At the rev-vdW-DF2 level, H adatom overlayer on Pt(111) (1.29 nm² cell) shows a Φ at 23.3 adsorbates per nm² of 4.51 eV and a layer-averaged Bader charge of the adsorbates at a surface density of 23.3 nm⁻² of 0.01 e.
According to ωB97M-V//r2SCAN+rVV10, the reaction O-H* + SiMe3Cl → O-SiMe3* + HCl (SiMe3Cl = chlorotrimethylsilane) on methylated amorphous SiO₂ with 2.8 Si-CH₃/nm² and 1.4 OH/nm² (model of SiOCH) (1.45 nm² cell) (remark: r2SCAN+rVV10 missed its lab check on barriers; one patch of a glass that a learned potential made; the slab may have a lower form) has an activation barrier relative to the adsorbed state of 1.41 eV and an ETS − E(separated reactants) of 0.77 eV.
At the PBEsol ΔSCF on r2SCAN+rVV10 geometries level, a surface Ir atom (bonded to 9 Ir, and to Si of the adsorbate; 0.1 Å above the adsorbate-free surface's top heavy atom) beside the adsorbed product of the step SiHMe3 → SiMe3* + H* on clean Ir(111) surface (coverage 0.98 per nm²) (remark: its lab check passed, but had no case like this; the product may have lower forms) shows an Ir 4f7/2 binding energy (referenced to the Fermi level, calibrated to one measured line) of 60.33 eV and an EB(Ir 4f7/2) − EB(substrate Ir 4f7/2) of -0.48 eV.
According to r2SCAN-D4//ωB97X-D3(BJ), the ionizing collision of an electron with a free CFCl₂I molecule producing CFCl₂ + I⁺ + 2e has a reaction threshold energy from thermochemistry at 0 K of 12.08 eV.
At the r2SCAN-D4//ωB97X-D3(BJ) level, the gas-phase dissociative ionization e⁻ + GeCl4(py) → GeCl3(py) + Cl⁺ + 2 e⁻ (py: pyridine) (remark: not checked against measurements) shows a reaction threshold energy from thermochemistry at 0 K of 16.23 eV.
According to r2SCAN+rVV10//rev-vdW-DF2, the reaction SiHI2* → SiHI* + I* on Si-terminated C49-TiSi2(021) (axes a < c < b) (remark: the same calculation in rev-vdW-DF2 missed its lab check; the surface itself rearranges; the saddle has no imaginary mode on a rigid slab) has a barrier height from the adsorbed reactant to the transition state of 0.06 eV.
According to rev-vdW-DF2, Si-terminated PtSi(011) with one Si atom in the surface plane replaced by C (axes b < a < c) (remark: this method missed its lab check on pure metals; metastable, as the impurity lies lower away from the site) has a ΔE_sub for C replacing Si, with μ(C) = E(CH₄, gas) − 2 E(H₂, gas) and μ(Si) = E(solid Si) per atom of 4.71 eV and an energy change on moving the impurity to this site from an equivalent site 5.1 Å below the surface of -0.24 eV.
According to B2GP-PLYP-D3(BJ)//ωB97X-D3(BJ), electron-attachment-induced C₂H₄ loss from gas-phase AlCl₃(C₂H₄) giving AlCl₃⁻ (remark: not checked against measurements) has a reaction threshold energy from thermochemistry at 0 K of -0.78 eV.
At the r2SCAN+rVV10 on r2SCAN geometries level, interstitial Ru in amorphous SiBCN containing 8% H (charge 0, mean over cells) (remark: not checked against measurements; the glass is a bond-switching model; the guest binds to a flaw of the glass in some cells; a saddle is unconfirmed; may be too low, as a lower state was found; an electronic state is unsure) shows an Em for migration 10 Å away from the lowest-energy site of 4.05 eV.
According to ωB97M(2)//PBE0-D3(BJ), the gas-phase reaction CoBr2 + SiH4 → CoHBr + SiH3Br (remark: not checked against measurements) has a molar enthalpy of reaction, Δ_rH_m, at 298 K of 95.8 kJ mol⁻¹.
At the PBE0-D3(BJ)//ωB97X-D3(BJ) level, the gas-phase dissociative ionization e⁻ + CFCl2Br → CCl2Br + F⁺ + 2 e⁻ shows a reaction threshold energy from thermochemistry at 0 K of 21.73 eV.
According to DFT-r2SCAN, an O atom (bonded to 1 In and 2 Ga; 3.11 Å from the defect) (the higher in coupling of 2 such) at an O vacancy holding one H (charge -1; as H on metal; the missing O was bonded to 3 In and 1 Zn; nearest metals Zn at 1.6 Å, In at 1.9 Å, In at 2.4 Å, In at 2.4 Å and Ga at 3.5 Å) in amorphous InGaZnO4 (remark: such values missed their lab check; a learned potential made the glass; metals trap two of the electrons, and in HSE06 such forms are almost never as stable as charge +1) has a ¹⁷O quadrupolar coupling constant C_Q of 5.21 MHz and an electric field gradient asymmetry parameter of 0.38.
At the r2SCAN with HSE06 band edges level, As in an interstitial position (Asᵢ) in fluorite CaF₂ (remark: a lower state may be missing) shows a zero-phonon transition energy for hole capture by the q = +1 defect of 4.72 eV, a lattice relaxation energy for hole capture by the +1 charge state of 2.66 eV, an average vibrational quantum for hole capture by a center of charge +1 of 36 meV, a lower bound on the Huang–Rhys factor S for hole capture in charge state +1 of 74.7, a classical energy barrier for hole capture by multiphonon emission at charge +1 of 0.40 eV and an emission bandwidth at 300 K for hole capture by a center of charge +1 of 0.94 eV.
According to dielectric-dependent range-separated hybrid r2SCAN, the adsorbed Bi atom on suspended single-layer penta-PdSe₂ (remark: such values missed their lab check) has a (+/0) charge transition level above the VBM of 0.82 eV, a (+/0) charge transition level below the CBM of 1.98 eV, an ε(+1/0) vs. vacuum of -5.48 eV, a (0/−) charge transition level above the VBM of 2.06 eV, a (0/−) charge transition level below the CBM of 0.75 eV and an ε(0/-1) vs. vacuum of -4.24 eV.
At the scalar-relativistic r2SCAN level, the O–Zn pair (neutral atoms, isolated) (lowest electronic state found, spin-unrestricted) shows a 2M_S at R = 1.5 Å of 0.00 and a 2M_S at R = 1.6 Å of 0.00.
When VSi2 (P6222) is measured, the work function is 3.2 eV (298 K). According to optB88-vdW//rev-vdW-DF2, a (202̄1) slab of vanadium silicide (VSi₂) (P6₂22) (outer planes as cut: VSi2/VSi2/Si/VSi at depths of 0.0/0.6/1.2/1.3 Å) (remark: not checked against measurements) has a work function φ of 4.55 eV.
At the DD-PBE0 on HSE06 geometries level, the Al-Al pair (AlSi–AlSi) in Si (charge -1, spin 1/2, about D3d symmetry, nucleus: Si with 4 Si at 2.35 to 2.36 Å, 3.74 Å from the atom with the most spin, mean of 6 alike) shows a net unpaired spin inside the atomic Voronoi polyhedron of 0.027 electrons.
At the rev-vdW-DF2//r2SCAN+rVV10 level, the reaction Al* + 3 F* + 2 SiI4(g) → Al vacancy + AlFI2(g) + 2 SiFI3(g) at a top Al atom (originally bonded to 4 F and 2 O) on amorphous form of AlOF (in a rebuilt form of the surface, 1.39 nm² cell) (remark: r2SCAN+rVV10 missed its lab check on which materials etch; one site of one small amorphous model) shows a ΔE_overall per atom removed of 4.36 eV.
At the rev-vdW-DF2//r2SCAN+rVV10 level, the reaction [C4H9S]* + HfCpCl3 → Cl* + [C4H9S]Hf(C5H5)Cl2 (HfCpCl3 = trichloro(cyclopentadienyl)hafnium) at a full inhibitor layer of butanethiol (bound by BuSH → C4H9S* + ½ H2; 6.1 per nm²), less one molecule per cell, on clean Cu(111) surface (1.48 nm² cell) (remark: not checked against measurements; from a constrained structure, not a true saddle; the top may be a constrained point on the way into the layer) shows an ETS − E(separated reactants) of 1.60 eV and an activation barrier relative to the adsorbed state of 2.10 eV.
According to r2SCAN-D4//ωB97X-D3(BJ), gaseous PdO2 (name: palladium dioxide) (remark: not checked against measurements; a ground state's spin is unsure) has an IE_v of 10.21 eV, an AIE of 10.26 eV, an adiabatic electron affinity EA_ad of 2.97 eV and a negative-ion vertical detachment energy of 2.98 eV.
According to HSE06-D3(BJ)//r2SCAN+rVV10, the reaction O-H* + WF6 → O-WF5* + HF at a full inhibitor layer of aniline (bound by aniline + OH* → C6H6N* + H2O; 4.5 per nm²) on amorphous Al₂O₃ surface with an OH density of 7.2 nm⁻² (1.11 nm² cell) (remark: not checked against measurements; a higher saddle may lie on the way; an unconfirmed saddle; one patch of a glass that a learned potential made; the slab has a lower form) has an ETS − E(separated reactants) of 2.41 eV, an activation barrier relative to the adsorbed state of 2.70 eV and a ΔETS = ETS(with inhibitor) − ETS(without inhibitor), best site on each surface of 3.11 eV.
At the r2SCAN ΔSCF on r2SCAN+rVV10 geometries level, a C atom (bonded to 3 H and Si; one of 3 alike) of intact adsorbed SiMe3(OMe) on clean Mo(110) surface (coverage 0.89 per nm²) (remark: its lab check passed, but had no case like this; the hole is probably overscreened in this small cell; a charge-transfer final state, so the main line may lie higher) shows a C 1s binding energy (referenced to the Fermi level, calibrated to one measured line) of 285.42 eV.
According to LDA on r2SCAN+rVV10 geometries, a free-standing (001) film of 2 cation layers cut from antipolar orthorhombic (Pbca) HfO2 (indexed on a 10.0 × 5.2 × 5.0 Å cell, bare) (remark: not checked against measurements) has a ΔE_bulk of the parent phase relative to the m-phase (P21/c) of 28.9 meV per cation.
According to r2SCAN+rVV10, perovskite-structured SrTiO₃ ((111) film clamped to the lattice of SrVO3, space group P-1) (remark: not checked against measurements) has an ECoN(Ti) of 6, a maximum Ti displacement from the ideal position of 0.00 Å and a maximum O displacement from the ideal position of 0.18 Å.
According to r2SCAN+rVV10, a free-standing (001) film of 6 cation layers cut from polar orthorhombic (Pca21) ZrO2 (polar axis c, 1×2 cell, with 2 × (OH⁻ added on the positive face and H⁺ added on the negative face), doped with 2 Al for Zr and 1 O vacancy per 53 Å² cell, dopants in the outermost cation layer at the polarization's negative face) (remark: not checked against measurements; includes a lasting rearrangement of the host) has an energy of solution with corundum consumed and monoclinic ZrO₂ released of 0.126 eV per Al.
According to DFT-HSE06, dysprosium-doped wurtzite GaN (8.33% of cation sites) (stress-free, one quasi-random Ga44Dy4N48 cell) (remark: this method missed its lab check; 4f levels left out) has a computed bandgap energy (counting any defect levels) of 3.15 eV.
According to PBE0-D3(BJ) on r2SCAN+rVV10 geometries, the reaction Si-N + NH3 → Si-NH2 + H-N of one molecule with one Si-N bond in vitreous Hf₂Si₂O₅N₂ (at one 1.7 Å bond picked as typical, with the attacked Si bonded to 2 O and 2 N, and the leaving N to 3 Si at angles of 122° and 123° to the bond) (remark: a learned potential made the glass) has a computed gamma-point energy gap of the simulation cell before exposure to the molecule of 4.85 eV and a computed HOMO–LUMO gap of the reactant-complex cell at Γ of 4.86 eV.
According to DFT-r2SCAN, one added water molecule (whole or as two hydroxyls) in amorphous Ga-Zn oxide (Ga:Zn = 5:1) (at a site beside a void where it rests at charge 0 as two hydroxyls, with O bonded to Ga at 1.97 Å, Ga at 2.08 Å, Ga at 2.11 Å, and O bonded to Ga at 1.86 Å, Ga at 2.15 Å, Fermi level at the conduction band minimum, against water vapour) (remark: a learned potential made the glass; not checked against measurements, and a related check on crystals missed; without dispersion; one site in one model) has an E_f (q = 0) of -0.53 eV.
According to DFT-r2SCAN, a Ga atom (bonded to 4 O; 3.83 Å from the defect) at interstitial H (charge +1; as a hydroxyl; nearest metals Ga at 2.5 Å, Ga at 2.5 Å, Ga at 2.7 Å, Ga at 2.7 Å and Ga at 2.8 Å) in amorphous In-Ga-Zn-O (In:Ga:Zn = 1:4:1) (remark: not checked against measurements; a learned potential made the glass; without the cell's charged background, about 0.2 eV higher per unit of positive charge; with the core hole its sign may differ) has an initial-state Ga 1s core-level shift (CLS) from the mean Ga binding energy in the defect-free film of 0.16 eV and an initial-state Ga 1s core-level binding energy shift relative to the same atom in the defect-free structure of -0.02 eV.
According to r2SCAN with HSE06 band edges, a Sb dopant on an As site (SbAs) in cubic BAs (in the growth that favours it most, with chemical potentials relative to the elements of 0 eV for Sb and 0 eV for As) (remark: not checked against measurements) has a defect formation energy ΔHD,q (q = 0, EF = EV) of 1.31 eV and a formation energy with the Fermi level at midgap of 1.31 eV.
At the ωB97M-V/SMD//B3LYP-D4 level, the third transition state for cleavage of the Ge–O bond in the GeO₂ cluster model GeCl₃-OGeH₃ by OH⁻ in aqueous solution (3 further explicit waters, etchant at 1 mol/L, associative path; at this point: 2 H transfers) shows a Ge–O(leaving group) Wiberg bond index of 0.58, an IAO charge on the central Ge atom of 1.31 e and an IAO charge q(O) of the leaving atom of -0.92 e.
According to rev-vdW-DF2//r2SCAN+rVV10, HfCl4 adsorbed on a full inhibitor layer of N,N-dimethylaniline (bound by PhNMe2 → C8H10N* + ½ H2; 1.9 per nm²) on bare Ru(0001) (1.57 nm² cell) (remark: not checked against measurements) has a molecular adsorption energy, E(surface + molecule) − E(surface) − E(molecule) of -0.51 eV.